Simulation summary

## cadmium silicon diphosphide (CdSiP2) (#122)
DFT (PBEsol) results
remark: without LO-TO splitting
highest-frequency Γ mode without LO–TO splitting: 476 cm-1